NH2* → NH* + H* on the Al-terminated RuAl(100) surface; RPBE//rev-vdW-DF2; activation barrier from the adsorbed reactant: 1.58 eV
reaction AlH(N(CH3)2)2* → AlH(N(CH3)2)* + N(CH3)2* on Al-terminated γ-TiAl(110); rev-vdW-DF2 (remark: this method missed its lab check); activation barrier from the adsorbed reactant: 1.01 eV; energy of the transition state relative to the gas-phase reactant: -1.85 eV
elementary step *SiHI → *SiH + *I on tetragonal-phase MoSi2(110) with mixed Mo/Si termination; optB88-vdW//rev-vdW-DF2 (remark: the same calculation in rev-vdW-DF2 missed its lab check; the saddle is mainly another motion than the bond's breaking); activation barrier from the adsorbed reactant: 0.18 eV
formation of Ir(CH3C(O)CC(CH3)O)(acac)2* + H* from Ir(acac)3* on Ir(111), acac: acetylacetonate; r2SCAN+rVV10//rev-vdW-DF2 (remark: the same calculation in rev-vdW-DF2 missed its lab check); activation barrier from the adsorbed reactant: 0.50 eV; energy of the transition state relative to the gas-phase reactant: -2.56 eV